Relaxed structures from a DFT study of a neutral Te atom on Si's site in clean Si(001)-2×1, with its top layer of Ge

They can include metastable forms and reference structures, such as a clean host or a free molecule. Learned potentials proposed many of the starting structures, and made any amorphous part.

A slab (Ge16H32Si207Te), relaxed in r2SCAN+rVV10 with the first 64 atoms held:
256
Lattice="15.3748 0 0 0 15.3748 0 0 0 32.5" pbc="T T F"
H 1.133 1.922 6
H 2.711 1.922 6
H 4.977 1.922 6
H 6.554 1.922 6
H 8.82 1.922 6
H 10.398 1.922 6
H 12.664 1.922 6
H 14.242 1.922 6
H 1.133 5.766 6
H 2.711 5.766 6
H 4.977 5.766 6
H 6.554 5.766 6
H 8.82 5.766 6
H 10.398 5.766 6
H 12.664 5.766 6
H 14.242 5.766 6
H 1.133 9.609 6
H 2.711 9.609 6
H 4.977 9.609 6
H 6.554 9.609 6
H 8.82 9.609 6
H 10.398 9.609 6
H 12.664 9.609 6
H 14.242 9.609 6
H 1.133 13.453 6
H 2.711 13.453 6
H 4.977 13.453 6
H 6.554 13.453 6
H 8.82 13.453 6
H 10.398 13.453 6
H 12.664 13.453 6
H 14.242 13.453 6
Si 0 1.922 6.968
Si 3.844 1.922 6.968
Si 7.687 1.922 6.968
Si 11.531 1.922 6.968
Si 0 5.766 6.968
Si 3.844 5.766 6.968
Si 7.687 5.766 6.968
Si 11.531 5.766 6.968
Si 0 9.609 6.968
Si 3.844 9.609 6.968
Si 7.687 9.609 6.968
Si 11.531 9.609 6.968
Si 0 13.453 6.968
Si 3.844 13.453 6.968
Si 7.687 13.453 6.968
Si 11.531 13.453 6.968
Si 0 0 8.327
Si 3.844 0 8.327
Si 7.687 0 8.327
Si 11.531 0 8.327
Si 0 3.844 8.327
Si 3.844 3.844 8.327
Si 7.687 3.844 8.327
Si 11.531 3.844 8.327
Si 0 7.687 8.327
Si 3.844 7.687 8.327
Si 7.687 7.687 8.327
Si 11.531 7.687 8.327
Si 0 11.531 8.327
Si 3.844 11.531 8.327
Si 7.687 11.531 8.327
Si 11.531 11.531 8.327
Si 1.922 0.001 9.68
Si 5.766 0.001 9.687
Si 9.609 0.001 9.681
Si 13.452 0.001 9.687
Si 1.922 3.844 9.681
Si 5.766 3.843 9.687
Si 9.609 3.843 9.681
Si 13.453 3.843 9.687
Si 1.922 7.685 9.68
Si 5.766 7.686 9.687
Si 9.609 7.686 9.681
Si 13.453 7.686 9.687
Si 1.922 11.532 9.683
Si 5.766 11.532 9.688
Si 9.609 11.532 9.682
Si 13.453 11.532 9.688
Si 1.922 1.922 11.037
Si 5.766 1.922 11.049
Si 9.609 1.922 11.038
Si 13.452 1.923 11.049
Si 1.922 5.765 11.038
Si 5.765 5.765 11.048
Si 9.609 5.765 11.038
Si 13.453 5.765 11.048
Si 1.922 9.606 11.036
Si 5.765 9.608 11.047
Si 9.609 9.608 11.036
Si 13.453 9.608 11.047
Si 1.922 13.457 11.037
Si 5.766 13.455 11.048
Si 9.609 13.455 11.038
Si 13.453 13.455 11.048
Si 0.007 1.921 12.401
Si 3.837 1.923 12.401
Si 7.694 1.922 12.403
Si 11.524 1.922 12.403
Si 0.006 5.763 12.402
Si 3.838 5.764 12.402
Si 7.694 5.763 12.402
Si 11.525 5.764 12.402
Si 0.006 9.605 12.399
Si 3.837 9.605 12.399
Si 7.694 9.608 12.4
Si 11.525 9.608 12.4
Si 0.006 13.459 12.401
Si 3.837 13.459 12.401
Si 7.694 13.457 12.402
Si 11.525 13.457 12.402
Si 0.013 11.531 13.748
Si 0.01 0.004 13.766
Si 3.836 0.005 13.764
Si 7.7 0.003 13.765
Si 11.524 0.003 13.766
Si 0.009 3.841 13.76
Si 3.831 3.843 13.762
Si 7.694 3.844 13.764
Si 11.518 3.844 13.763
Si 0.011 7.683 13.763
Si 3.837 7.685 13.762
Si 7.698 7.685 13.76
Si 11.526 7.686 13.76
Si 3.827 11.531 13.75
Si 7.693 11.531 13.755
Si 11.52 11.532 13.755
Si 1.924 0.003 15.143
Si 5.769 0.007 15.104
Si 9.612 0.005 15.146
Si 13.453 0.006 15.109
Si 1.919 3.842 15.141
Si 5.762 3.838 15.103
Si 9.606 3.841 15.146
Si 13.452 3.835 15.098
Si 1.924 7.685 15.142
Si 5.771 7.681 15.102
Si 9.613 7.684 15.137
Si 13.455 7.681 15.104
Si 1.919 11.531 15.132
Si 5.756 11.533 15.086
Si 9.606 11.537 15.132
Si 13.458 11.534 15.082
Si 5.755 9.613 16.436
Si 13.468 9.617 16.435
Si 13.46 13.446 16.441
Si 5.755 13.451 16.439
Si 1.921 1.925 16.514
Si 5.77 1.925 16.466
Si 9.607 1.926 16.523
Si 13.445 1.928 16.467
Si 1.924 5.763 16.509
Si 5.763 5.758 16.456
Si 9.609 5.767 16.512
Si 13.459 5.752 16.452
Si 1.923 9.612 16.502
Si 9.61 9.61 16.494
Si 1.921 13.45 16.501
Si 9.608 13.453 16.505
Si 3.872 1.924 17.846
Si 15.343 1.924 17.846
Si 7.66 5.742 17.848
Si 11.563 5.734 17.841
Si 3.872 5.76 17.845
Si 15.349 5.761 17.844
Si 3.872 9.614 17.835
Si 7.654 9.644 17.813
Si 15.35 9.616 17.836
Si 11.57 9.651 17.81
Si 11.569 13.448 17.822
Si 3.868 13.451 17.833
Si 7.646 13.456 17.819
Si 15.348 13.45 17.833
Si 7.662 1.931 17.862
Si 11.551 1.934 17.863
Si 7.516 7.709 19.128
Si 11.691 7.707 19.103
Si 3.912 3.844 19.212
Si 15.346 3.845 19.211
Si 3.871 7.691 19.19
Si 15.326 7.691 19.189
Si 3.904 11.533 19.196
Si 7.642 11.545 19.19
Si 11.597 11.542 19.208
Si 15.346 11.534 19.199
Si 3.867 15.37 19.194
Si 7.615 15.362 19.192
Si 11.566 15.358 19.183
Si 15.313 15.37 19.194
Si 7.664 3.844 19.252
Si 11.579 3.846 19.262
Si 9.613 11.538 20.443
Si 9.591 15.266 20.425
Si 1.898 -0.001 20.464
Si 9.619 3.7 20.547
Si 1.944 3.844 20.473
Si 1.909 7.692 20.465
Si 1.942 11.533 20.465
Te 9.613 7.513 20.61
Si 5.782 11.534 20.647
Si 5.733 15.365 20.643
Si 13.432 15.363 20.636
Si 5.784 3.833 20.678
Si 13.48 3.837 20.675
Si 5.718 7.688 20.675
Si 13.464 7.692 20.664
Si 13.479 11.535 20.655
Si 9.576 1.738 21.785
Si 1.921 1.919 21.81
Si 1.929 5.771 21.803
Si 1.93 9.611 21.806
Si 9.601 13.411 21.816
Si 1.92 13.454 21.806
Si 9.626 9.759 21.918
Si 5.771 1.897 22.048
Si 13.463 1.898 22.037
Si 5.774 9.621 22.045
Si 5.765 13.45 22.04
Si 13.448 13.457 22.046
Si 5.774 5.758 22.064
Si 13.472 5.768 22.052
Si 13.46 9.616 22.051
Si 9.567 4.955 22.495
Si 11.433 1.947 23.241
Si 0.08 1.781 23.315
Si 7.78 1.766 23.272
Si 3.768 2.044 23.303
Si 3.763 5.637 23.306
Si 0.099 5.899 23.308
Si 0.089 9.475 23.306
Si 7.76 9.484 23.335
Si 3.771 9.739 23.307
Si 11.478 9.722 23.336
Si 3.765 13.323 23.303
Si 11.441 13.34 23.296
Si 0.076 13.58 23.306
Si 7.759 13.592 23.306
Si 11.544 5.825 23.416
Si 7.693 5.95 23.42
Ge 0.937 3.836 24.118
Ge 2.913 7.689 24.12
Ge 0.94 11.53 24.116
Ge 8.612 11.548 24.11
Ge 2.908 15.371 24.12
Ge 10.55 15.349 24.153
Ge 10.625 7.746 24.292
Ge 8.267 3.822 24.401
Ge 10.769 3.839 24.612
Ge 8.172 0 24.928
Ge 3.314 3.839 24.912
Ge 0.534 7.688 24.927
Ge 3.316 11.532 24.916
Ge 10.98 11.546 24.876
Ge 0.531 15.364 24.924
Ge 8.227 7.742 24.983

A slab (Ge16H32Si207Te), relaxed in r2SCAN+rVV10 with the first 64 atoms held:
256
Lattice="15.3748 0 0 0 15.3748 0 0 0 32.5" pbc="T T F"
H 1.133 1.922 6
H 2.711 1.922 6
H 4.977 1.922 6
H 6.554 1.922 6
H 8.82 1.922 6
H 10.398 1.922 6
H 12.664 1.922 6
H 14.242 1.922 6
H 1.133 5.766 6
H 2.711 5.766 6
H 4.977 5.766 6
H 6.554 5.766 6
H 8.82 5.766 6
H 10.398 5.766 6
H 12.664 5.766 6
H 14.242 5.766 6
H 1.133 9.609 6
H 2.711 9.609 6
H 4.977 9.609 6
H 6.554 9.609 6
H 8.82 9.609 6
H 10.398 9.609 6
H 12.664 9.609 6
H 14.242 9.609 6
H 1.133 13.453 6
H 2.711 13.453 6
H 4.977 13.453 6
H 6.554 13.453 6
H 8.82 13.453 6
H 10.398 13.453 6
H 12.664 13.453 6
H 14.242 13.453 6
Si 0 1.922 6.968
Si 3.844 1.922 6.968
Si 7.687 1.922 6.968
Si 11.531 1.922 6.968
Si 0 5.766 6.968
Si 3.844 5.766 6.968
Si 7.687 5.766 6.968
Si 11.531 5.766 6.968
Si 0 9.609 6.968
Si 3.844 9.609 6.968
Si 7.687 9.609 6.968
Si 11.531 9.609 6.968
Si 0 13.453 6.968
Si 3.844 13.453 6.968
Si 7.687 13.453 6.968
Si 11.531 13.453 6.968
Si 0 0 8.327
Si 3.844 0 8.327
Si 7.687 0 8.327
Si 11.531 0 8.327
Si 0 3.844 8.327
Si 3.844 3.844 8.327
Si 7.687 3.844 8.327
Si 11.531 3.844 8.327
Si 0 7.687 8.327
Si 3.844 7.687 8.327
Si 7.687 7.687 8.327
Si 11.531 7.687 8.327
Si 0 11.531 8.327
Si 3.844 11.531 8.327
Si 7.687 11.531 8.327
Si 11.531 11.531 8.327
Si 1.922 -0.001 9.68
Si 5.766 -0.001 9.687
Si 9.609 -0.001 9.681
Si 13.453 -0.001 9.687
Si 1.922 3.843 9.683
Si 5.766 3.843 9.688
Si 9.609 3.843 9.682
Si 13.453 3.843 9.688
Si 1.922 7.689 9.68
Si 5.766 7.688 9.687
Si 9.609 7.688 9.681
Si 13.453 7.688 9.687
Si 1.922 11.531 9.681
Si 5.766 11.532 9.687
Si 9.609 11.532 9.681
Si 13.453 11.532 9.687
Si 1.922 1.918 11.037
Si 5.766 1.92 11.048
Si 9.609 1.92 11.038
Si 13.453 1.92 11.048
Si 1.922 5.769 11.036
Si 5.765 5.767 11.046
Si 9.609 5.767 11.036
Si 13.453 5.767 11.047
Si 1.922 9.61 11.038
Si 5.765 9.61 11.048
Si 9.609 9.61 11.038
Si 13.453 9.61 11.048
Si 1.922 13.453 11.037
Si 5.766 13.452 11.049
Si 9.609 13.453 11.038
Si 13.452 13.452 11.049
Si 0.006 1.916 12.401
Si 3.838 1.916 12.401
Si 7.694 1.918 12.402
Si 11.525 1.918 12.402
Si 0.007 5.769 12.399
Si 3.837 5.77 12.399
Si 7.693 5.767 12.4
Si 11.525 5.767 12.4
Si 0.006 9.611 12.402
Si 3.838 9.611 12.402
Si 7.693 9.611 12.401
Si 11.525 9.612 12.402
Si 0.007 13.452 12.401
Si 3.837 13.454 12.401
Si 7.694 13.453 12.403
Si 11.524 13.453 12.403
Si 0.016 3.844 13.75
Si 3.831 3.844 13.748
Si 7.698 3.843 13.755
Si 11.526 3.844 13.755
Si 0.007 7.69 13.762
Si 3.832 7.691 13.762
Si 7.692 7.689 13.76
Si 11.52 7.69 13.76
Si 0.012 11.532 13.762
Si 3.835 11.534 13.76
Si 7.7 11.531 13.763
Si 11.524 11.531 13.764
Si 0.007 15.37 13.764
Si 3.834 15.371 13.766
Si 7.695 15.372 13.765
Si 11.519 15.372 13.765
Si 1.925 3.843 15.132
Si 5.761 3.841 15.082
Si 9.612 3.838 15.132
Si 13.463 3.841 15.086
Si 1.919 7.69 15.142
Si 5.764 7.694 15.104
Si 9.605 7.691 15.137
Si 13.448 7.694 15.102
Si 1.925 11.533 15.141
Si 5.767 11.54 15.098
Si 9.613 11.534 15.146
Si 13.457 11.537 15.103
Si 1.92 15.371 15.143
Si 5.765 15.369 15.109
Si 9.606 15.37 15.146
Si 13.449 15.368 15.104
Si 5.758 1.929 16.441
Si 13.463 1.924 16.439
Si 5.75 5.759 16.435
Si 13.464 5.762 16.436
Si 1.923 1.925 16.501
Si 9.61 1.922 16.504
Si 1.921 5.763 16.502
Si 9.608 5.765 16.494
Si 1.92 9.612 16.509
Si 5.759 9.623 16.453
Si 9.609 9.609 16.512
Si 13.455 9.617 16.456
Si 1.923 13.45 16.514
Si 5.774 13.447 16.468
Si 9.611 13.449 16.523
Si 13.449 13.45 16.466
Si 3.871 1.925 17.833
Si 7.65 1.927 17.822
Si 11.573 1.918 17.818
Si 15.35 1.923 17.832
Si 7.649 5.724 17.811
Si 11.565 5.731 17.813
Si 3.868 5.759 17.836
Si 15.347 5.76 17.834
Si 3.87 9.614 17.844
Si 7.656 9.641 17.841
Si 11.558 9.633 17.847
Si 15.346 9.615 17.845
Si 3.875 13.451 17.846
Si 15.347 13.451 17.846
Si 7.667 13.441 17.864
Si 11.557 13.444 17.862
Si 7.529 7.668 19.104
Si 11.702 7.666 19.127
Si 3.906 0.005 19.194
Si 7.653 0.017 19.184
Si 11.604 0.013 19.192
Si 15.352 0.005 19.194
Si 3.872 3.841 19.199
Si 7.621 3.833 19.207
Si 11.577 3.83 19.189
Si 15.314 3.842 19.196
Si 3.893 7.684 19.189
Si 15.348 7.684 19.189
Si 3.873 11.53 19.211
Si 15.307 11.531 19.211
Si 7.639 11.529 19.263
Si 11.554 11.531 19.252
Si 9.627 0.108 20.426
Si 9.605 3.836 20.442
Si 1.945 0.001 20.464
Si 1.901 3.842 20.464
Si 1.935 7.683 20.465
Si 1.9 11.531 20.473
Si 9.599 11.674 20.548
Si 5.786 0.012 20.636
Si 13.486 0.01 20.643
Si 13.436 3.841 20.646
Te 9.607 7.862 20.611
Si 5.739 3.84 20.655
Si 5.755 7.683 20.664
Si 13.501 7.687 20.673
Si 5.738 11.538 20.675
Si 13.435 11.542 20.677
Si 1.924 1.921 21.805
Si 9.617 1.964 21.816
Si 1.914 5.763 21.805
Si 1.915 9.604 21.802
Si 1.922 13.456 21.81
Si 9.642 13.636 21.786
Si 9.594 5.614 21.917
Si 5.77 1.918 22.046
Si 13.454 1.925 22.039
Si 13.445 5.754 22.044
Si 5.755 13.477 22.038
Si 13.447 13.477 22.048
Si 5.757 5.758 22.05
Si 5.745 9.607 22.052
Si 13.444 9.616 22.062
Si 9.65 10.421 22.498
Si 7.786 13.427 23.242
Si 3.767 1.795 23.306
Si 11.46 1.782 23.305
Si 7.777 2.036 23.296
Si 0.079 2.053 23.302
Si 0.073 5.636 23.306
Si 7.74 5.653 23.336
Si 3.754 5.9 23.306
Si 11.46 5.891 23.334
Si 3.745 9.476 23.308
Si 0.08 9.739 23.305
Si 0.075 13.331 23.303
Si 3.763 13.594 23.314
Si 11.439 13.607 23.272
Si 11.526 9.426 23.419
Si 7.671 9.556 23.419
Ge 0.935 0.004 24.119
Ge 2.903 3.845 24.115
Ge 10.608 3.827 24.105
Ge 0.93 7.686 24.12
Ge 2.906 11.539 24.118
Ge 8.668 0.026 24.151
Ge 8.599 7.632 24.278
Ge 10.955 11.553 24.406
Ge 8.451 11.537 24.618
Ge 3.311 0.011 24.923
Ge 11.045 0 24.926
Ge 0.526 3.843 24.916
Ge 8.242 3.829 24.875
Ge 3.309 7.687 24.926
Ge 0.529 11.536 24.911
Ge 10.991 7.634 24.981

A slab (Ge16H32Si207Te), relaxed in r2SCAN+rVV10 with the first 64 atoms held:
256
Lattice="15.3748 0 0 0 15.3748 0 0 0 32.5" pbc="T T F"
H 1.133 1.922 6
H 2.711 1.922 6
H 4.977 1.922 6
H 6.554 1.922 6
H 8.82 1.922 6
H 10.398 1.922 6
H 12.664 1.922 6
H 14.242 1.922 6
H 1.133 5.766 6
H 2.711 5.766 6
H 4.977 5.766 6
H 6.554 5.766 6
H 8.82 5.766 6
H 10.398 5.766 6
H 12.664 5.766 6
H 14.242 5.766 6
H 1.133 9.609 6
H 2.711 9.609 6
H 4.977 9.609 6
H 6.554 9.609 6
H 8.82 9.609 6
H 10.398 9.609 6
H 12.664 9.609 6
H 14.242 9.609 6
H 1.133 13.453 6
H 2.711 13.453 6
H 4.977 13.453 6
H 6.554 13.453 6
H 8.82 13.453 6
H 10.398 13.453 6
H 12.664 13.453 6
H 14.242 13.453 6
Si 0 1.922 6.968
Si 3.844 1.922 6.968
Si 7.687 1.922 6.968
Si 11.531 1.922 6.968
Si 0 5.766 6.968
Si 3.844 5.766 6.968
Si 7.687 5.766 6.968
Si 11.531 5.766 6.968
Si 0 9.609 6.968
Si 3.844 9.609 6.968
Si 7.687 9.609 6.968
Si 11.531 9.609 6.968
Si 0 13.453 6.968
Si 3.844 13.453 6.968
Si 7.687 13.453 6.968
Si 11.531 13.453 6.968
Si 0 0 8.327
Si 3.844 0 8.327
Si 7.687 0 8.327
Si 11.531 0 8.327
Si 0 3.844 8.327
Si 3.844 3.844 8.327
Si 7.687 3.844 8.327
Si 11.531 3.844 8.327
Si 0 7.687 8.327
Si 3.844 7.687 8.327
Si 7.687 7.687 8.327
Si 11.531 7.687 8.327
Si 0 11.531 8.327
Si 3.844 11.531 8.327
Si 7.687 11.531 8.327
Si 11.531 11.531 8.327
Si 1.922 3.843 9.682
Si 5.766 3.842 9.686
Si 9.609 3.842 9.681
Si 13.453 3.843 9.687
Si 1.922 7.689 9.682
Si 5.765 7.69 9.686
Si 9.609 7.69 9.681
Si 13.453 7.689 9.687
Si 1.921 11.534 9.681
Si 5.766 11.533 9.687
Si 9.609 11.533 9.682
Si 13.453 11.534 9.686
Si 1.921 15.372 9.681
Si 5.766 15.373 9.687
Si 9.609 15.372 9.681
Si 13.454 15.372 9.686
Si 1.918 1.92 11.036
Si 5.764 1.921 11.047
Si 9.611 1.92 11.037
Si 13.458 1.919 11.045
Si 1.918 5.766 11.037
Si 5.761 5.766 11.044
Si 9.613 5.766 11.034
Si 13.457 5.766 11.047
Si 1.917 9.612 11.036
Si 5.764 9.611 11.048
Si 9.61 9.611 11.038
Si 13.457 9.612 11.046
Si 1.921 13.453 11.041
Si 9.609 13.453 11.042
Si 5.764 13.453 11.052
Si 13.453 13.453 11.051
Si 0.006 1.919 12.405
Si 3.833 1.912 12.397
Si 7.693 1.913 12.399
Si 11.531 1.909 12.395
Si 0.006 5.767 12.407
Si 3.836 5.767 12.4
Si 7.693 5.766 12.391
Si 11.527 5.766 12.4
Si 0.006 9.614 12.406
Si 3.834 9.621 12.398
Si 7.693 9.618 12.401
Si 11.529 9.621 12.397
Si 0.005 13.454 12.406
Si 3.837 13.454 12.406
Si 7.692 13.454 12.405
Si 11.525 13.453 12.406
Si 3.812 3.838 13.75
Si 7.695 3.845 13.745
Si 11.543 3.835 13.746
Si 7.698 7.686 13.749
Si 11.545 7.696 13.749
Si 0.01 0 13.768
Si 3.831 -0.001 13.768
Si 7.697 -0.001 13.769
Si 0.008 3.842 13.762
Si 0.011 7.691 13.764
Si 3.815 7.695 13.751
Si 0.007 11.534 13.767
Si 3.828 11.534 13.77
Si 7.693 11.533 13.769
Si 11.522 11.534 13.77
Si 11.527 15.373 13.767
Si 13.455 -0.001 15.111
Si 5.757 3.798 15.074
Si 9.616 3.793 15.108
Si 13.456 3.838 15.11
Si 5.759 7.736 15.078
Si 9.621 7.735 15.114
Si 13.46 7.698 15.113
Si 1.916 11.537 15.15
Si 5.761 11.539 15.108
Si 9.605 11.539 15.146
Si 13.452 11.536 15.11
Si 5.764 15.369 15.106
Si 9.613 15.366 15.144
Si 1.921 -0.001 15.15
Si 1.914 3.84 15.151
Si 1.919 7.697 15.152
Si 5.56 5.765 16.325
Si 9.818 5.759 16.368
Si 1.914 1.92 16.52
Si 5.746 1.909 16.469
Si 9.624 1.907 16.524
Si 13.456 1.919 16.463
Si 1.9 5.769 16.509
Si 13.472 5.767 16.452
Si 1.914 9.618 16.521
Si 5.747 9.625 16.474
Si 9.621 9.624 16.529
Si 13.457 9.618 16.464
Si 1.917 13.455 16.522
Si 5.759 13.455 16.47
Si 9.61 13.453 16.524
Si 13.453 13.455 16.467
Si 7.657 1.87 17.829
Si 7.656 9.667 17.839
Si 3.859 1.916 17.858
Si 11.569 1.914 17.856
Si 15.343 1.919 17.858
Si 3.821 5.769 17.887
Te 7.657 5.77 17.867
Si 11.611 5.766 17.886
Si 15.344 5.771 17.866
Si 3.858 9.627 17.861
Si 11.57 9.627 17.857
Si 15.344 9.615 17.859
Si 3.866 13.456 17.855
Si 7.655 13.458 17.85
Si 11.561 13.454 17.853
Si 15.344 13.457 17.856
Si 3.865 -0.001 19.218
Si 15.313 0.001 19.222
Si 3.889 3.831 19.224
Si 11.596 3.829 19.224
Si 15.342 3.842 19.212
Si 3.861 7.709 19.218
Si 11.572 7.708 19.211
Si 15.316 7.696 19.223
Si 3.893 11.544 19.23
Si 11.587 11.542 19.228
Si 15.341 11.538 19.215
Si 7.654 11.561 19.235
Si 7.627 15.358 19.239
Si 11.56 15.371 19.215
Si 7.663 3.621 19.383
Si 7.633 7.926 19.408
Si 1.902 0.005 20.494
Si 9.601 -0.001 20.495
Si 1.924 3.848 20.499
Si 9.666 3.842 20.547
Si 1.902 7.697 20.503
Si 9.649 7.7 20.546
Si 1.926 11.54 20.497
Si 9.623 11.542 20.5
Si 5.73 0.001 20.673
Si 13.428 0.002 20.667
Si 5.736 3.84 20.718
Si 13.479 3.846 20.675
Si 5.686 7.708 20.726
Si 13.434 7.694 20.674
Si 5.776 11.543 20.676
Si 13.474 11.537 20.669
Si 1.913 1.925 21.832
Si 1.917 5.771 21.827
Si 1.914 9.623 21.835
Si 1.909 13.461 21.83
Si 9.601 13.459 21.836
Si 9.602 1.9 21.856
Si 9.593 5.771 21.86
Si 9.609 9.639 21.857
Si 5.748 1.902 22.091
Si 13.446 1.92 22.059
Si 5.761 5.772 22.093
Si 13.447 5.771 22.059
Si 5.748 9.641 22.094
Si 13.449 9.618 22.061
Si 5.753 13.461 22.072
Si 13.445 13.458 22.06
Si 0.071 1.795 23.319
Si 7.76 1.8 23.333
Si 3.741 2.055 23.336
Si 11.451 2.051 23.329
Si 3.745 5.646 23.329
Si 11.451 5.65 23.327
Si 0.076 5.894 23.314
Si 7.762 5.899 23.342
Si 0.075 9.485 23.319
Si 7.763 9.495 23.33
Si 3.739 9.761 23.341
Si 11.455 9.754 23.33
Si 3.746 13.332 23.325
Si 11.445 13.332 23.319
Si 0.071 13.581 23.314
Si 7.761 13.59 23.321
Ge 2.888 0.003 24.136
Ge 10.59 0.003 24.131
Ge 0.918 3.843 24.134
Ge 8.605 3.846 24.149
Ge 2.902 7.7 24.139
Ge 10.597 7.702 24.127
Ge 0.909 11.534 24.149
Ge 8.61 11.544 24.14
Ge 0.519 -0.001 24.923
Ge 8.224 0.001 24.93
Ge 3.289 3.854 24.938
Ge 10.978 3.852 24.923
Ge 0.532 7.687 24.919
Ge 8.233 7.702 24.931
Ge 10.979 11.548 24.928
Ge 3.279 11.552 24.944
